At the DFT-HSE06 level, Pb2CeMnO6 (C2/m) shows a theoretical minimum direct band gap of 2.58 eV and a theoretical fundamental gap including spin–orbit effects of 2.49 eV. At the r2SCAN+rVV10 level, monoclinic AgSn2BrCl4 (C2/m) shows an electron effective mass for density of states calculations of 1.2 m0, an effective density of states in the conduction band at 300 K of 3.3e+19 cm⁻³, an energy separation between the two lowest conduction bands of 0.10 eV, a hole effective mass of 0.92 m0, a DOS effective mass m*_DOS (holes) of 1.1 m0 and a valence band effective density of states Nv at 300 K of 3e+19 cm⁻³. According to r2SCAN+rVV10, monoclinic K3PmY2S6 (C2/m) has an electron effective mass along b of 0.52 m0, an electron effective mass along a of 0.52 m0 and a conduction-band effective mass normal to the (001) plane of 0.73 m0. According to DFT-r2SCAN, tetragonal ErZn12 (I4/mmm) has a shear modulus of elasticity of 60.9 GPa, a tensile modulus of 151 GPa, a Poisson ratio of 0.24, a calculated density of 8.12 g/cm3, a modulus of hydrostatic compression of 96.2 GPa and a universal elastic anisotropy (AU) of 0.18. According to DFT-r2SCAN, triclinic Bi4Ir2O11 (P-1) has an oxygen 2p occupation number per atom of 4.9 and a centre of gravity of the occupied O 2p states with respect to the top of the valence band of -4.15 eV. At the r2SCAN+rVV10 shifted to the HSE06 gap level, triclinic PdS6Br2 (P-1) shows a refractive index at 589 nm in a direction 11° from the a axis of 2.36, a n at 589 nm along the indicatrix axis 36° from the crystallographic c axis of 2.83 and a n at 589 nm along the indicatrix axis 58° from the crystallographic c axis of 3.04. At the DFT-r2SCAN level, Ta2Si (I4/mcm) shows a K0 of 229 GPa. At the DFT-r2SCAN level, orthorhombic CoAl5 (Pmma) shows a 3d-projected local density of states at the Fermi level per eV per cobalt atom of 0.37 and a 3p-projected local density of states at the Fermi level per eV per aluminum atom of 0.19.